rev-vdW-DF2//r2SCAN+rVV10 gives the reaction La* + 3 Cl* + 2 CH3OH(g) → La vacancy + LaCl(OCH3)2(g) + 2 HCl(g) at a top La atom (originally bonded to 8 Cl) on LaCl3(10-10) surface (A = 1.96 nm² per surface cell) (remark: r2SCAN+rVV10 missed its lab check on which materials etch) a ΔE_rxn per atom removed (overall reaction) of 5.36 eV.